Crystal  Space group  Case  Method  Remark  Result
adlayer of MoCp on Si-terminated hexagonal MoSi2(10-11)  -  A = 1.78 nm²  r2SCAN+rVV10//rev-vdW-DF2  not checked against measurements; the surface itself rearranges; at best metastable in rev-vdW-DF2; may be too high, as it was run without spin; may be far too high, as forms that rebuild the surface were set aside  mean energy of formation per adsorbate from Mo(s), CH4(g) and H2(g) at 5.6 per nm² 6.49 eV
TiAl  P4/mmm  free-standing 0.92 nm thick (111) film, indices of the four-atom cell, 4 atomic layers, 300 K, current along [11-2]  DFT-r2SCAN  not checked against measurements; magnetic here, unlike the bulk, perhaps spuriously; functionals differ widely on its moments  width-normalised ballistic conductance for a chemical potential shift of -0.2 eV 5.94 G₀/nm; width-normalised ballistic conductance for a chemical potential shift of -0.1 eV 6.27 G₀/nm; width-normalised ballistic conductance for a chemical potential shift of +0.1 eV 6.57 G₀/nm; width-normalised ballistic conductance for a chemical potential shift of +0.2 eV 6.18 G₀/nm
amorphous HfO2 surface bearing 6.7 OH groups per nm²  -  tricarbonyl(trimethylenemethane)ruthenium adsorbed on a full inhibitor layer of acetylacetone (enol) (bound by Hacac + OH* → C5H7O2* + H2O; 3.3 per nm²), less one molecule per cell,, 1.19 nm² surface unit cell, gas-phase pressure of 10 Pa  transition-state theory on rev-vdW-DF2//r2SCAN+rVV10  not checked against measurements; one patch of a glass that a learned potential made; with estimated vibrations  log₁₀ of the equilibrium fractional surface coverage of the undissociated molecule at 250 °C, reactions excluded -10.4
formation of [VO2F2]⁻ from [VOF2(OH)(H2O)2] in aqueous solution with release of 2 H2O and one H⁺  -  -  PBE0-D3(BJ)/SMD//B3LYP-D4 with no outer waters and a literature proton hydration energy  the same calculation in ωB97M-V/SMD missed its lab check; the method's mean absolute error on like measurements is 4.1 log units  pK_a at 25 °C -5.4
the gas-phase reaction NbCl5(NHMe2) → NbCl5 + HNMe2  -  -  ωB97M(2)//PBE0-D3(BJ)  not checked against measurements  bond dissociation enthalpy (BDE) at 298 K 124.3 kJ mol⁻¹
clean Ge(001)-2×1, with its top layer of Si  -  reaction SiH2Cl2(g) → SiHCl2* + H* (dissociative adsorption) at the two atoms of one dimer (bare Si and bare Si), 2.56 nm² cell  r2SCAN+rVV10  -  product-state bond length of the newly formed Si–Si bond 2.32 Å; H–Si distance for the bond formed in the reaction, in the product 1.49 Å
silicon oxycarbide (amorphous, 9 at% C, 0 at% H, model formula Si42C10O64)  -  one NH3 molecule, at the top of the barrier for crossing a ring of 9 Si and 9 O at one periodic cell's bottleneck, centred 2.38 Å from the nearest atom of the undisturbed structure, closest gas–glass contact H–O 2.22 Å  r2SCAN+rVV10  the glass is a bond-switching model; for the intact gas, which may also react with the glass  largest harmonic wavenumber of the guest species with the host immobilized 3640 cm⁻¹; 2nd highest guest harmonic frequency in the frozen-host approximation 3620 cm⁻¹; harmonic vibrational frequency of the guest's 3rd highest mode with the glass atoms frozen 3510 cm⁻¹; harmonic vibrational frequency of the guest's 4th highest mode with the glass atoms frozen 1650 cm⁻¹; harmonic vibrational frequency of the guest's 5th highest mode with the glass atoms frozen 1640 cm⁻¹; harmonic vibrational frequency of the guest's 6th highest mode with the glass atoms frozen 1140 cm⁻¹
Ir(acac)(CO)2 adsorbed on Ir(111) precovered with 7.4 Si per nm²  -  1.61 nm² cell, acac: acetylacetonate  optB88-vdW//rev-vdW-DF2  the same calculation in rev-vdW-DF2 missed its lab check on clean surfaces  E_ad (negative = bound) -2.04 eV; adsorption energy relative to that on the clean surface (positive = destabilized) 0.96 eV